First-principles data

Task: estimate the PBEsol result for grain boundary diffusion of Ta along the Σ5 (210)[001] symmetric tilt grain boundary in fcc Cu (remark: the same calculation in r2SCAN missed its lab check).
Answer: segregation energy relative to the most stable site in bulk Cu (negative = favourable) -0.57 eV